| crystal | symmetry | system | observed | functional | formation energy per atom [eV atom⁻¹] |
|---|---|---|---|---|---|
| Cl$_3$CsLi$_2$ | No. 60 | - | - | r²SCAN+rVV10 | -2.2 |
| Sb$_2$SiTi$_5$ | No. 140 | - | - | PBE | -0.6 |
| Ga$_4$Ni$_5$ | No. 162 | - | - | r2SCAN | -0.3 |
| BaPt$_3$Si$_2$Zn$_3$ | No. 63 | - | - | PBEsol | -0.6 |
| PaRb$_2$Se$_6$Ta | No. 160 | no spin | - | r²SCAN+rVV10 | -1.3 |
| CrN$_5$V$_4$ | No. 187 | - | - | PBE | -1.0 |
| calcite-type BO$_3$Sc | - | - | - | PBE | -3.0 |
| KNaO | No. 129 | - | - | r²SCAN+U | -1.3 |
| AsCl$_3$O$_2$ | No. 2 | - | - | r²SCAN+D4 | -0.6 |
| Th3P4-type N$_4$Ti$_3$ | - | - | - | PBE | -1.2 |
| B$_2$FeRh$_5$Sc$_2$ | No. 127 | - | - | PBE | -0.7 |
| HNiO$_2$ | No. 36 | - | HNiO2 (phase not stated): formation enthalpy -391.2 kJ/mol, or -1.014 eV/atom (298 K) | HSE06 | -1.1 |
| Br$_2$Cl$_4$Mo | No. 2 | - | - | HSEsol | -0.6 |
| Br$_4$CrIn$_2$ | No. 64 | - | - | r²SCAN+rVV10 | -0.8 |
| NiS$_3$Se$_2$Ta$_2$ | No. 36 | - | - | r²SCAN+rVV10 | -1.0 |
| GaInTe$_5$ | No. 82 | - | - | r²SCAN+rVV10 | -0.3 |
| B$_4$Ir$_5$Sr$_2$ | No. 69 | - | - | r2SCAN | -0.6 |
| F$_4$PbPd | No. 140 | - | - | r²SCAN+rVV10 | -2.0 |
| Ni$_8$Pd$_4$Te$_5$ | No. 87 | - | - | r2SCAN | -0.1 |
| CrO$_6$ScV$_2$ | No. 1 | - | - | r²SCAN+U | -2.8 |
| Cr$_3$MgS$_8$V | No. 160 | - | - | r2SCAN | -1.1 |
| Cu$_2$O$_3$Sr | No. 65 | - | - | r2SCAN | -1.5 |
| Ba$_3$In$_2$P$_4$ | No. 15 | - | - | r2SCAN | -1.0 |
| AgNO$_3$ | No. 167 | - | AgNO3 (Pbca): formation enthalpy -124.39 kJ/mol (298.15 K) | HSE06 | -0.3 |